First-principles data

- monoclinic hafnium(IV) oxide, S-N pair (S_O–N_i): HSE06 (remark: S_O–N_i(-3) may not be converged; S_O–N_i can rearrange into a lower defect; a level of S_O–N_i may be missing) net magnetic moment of the defect with charge -3 0 Bohr magnetons